tetragonal Ti2N [P42/mnm], substitutional scandium impurity at the titanium site (Sc_{Ti}) | r²SCAN | local magnetic moment on Sc 0 Bohr magnetons | Ω_rel 4.2 Å^3 | minimum Sc-N distance 2.13 Å